Calculated properties

With DFT (PBEsol), we obtain for ZrTiNi4Si12 (zirconium titanium nickel silicide) (C2/m, #12) a D(E) averaged from about 0.4 eV below to about 0.4 eV above EF of 0.429 states/eV per atom and a ΔE_mix vs. Immm TiNi2Si6 and Immm ZrNi2Si6 of 8.460 meV/atom.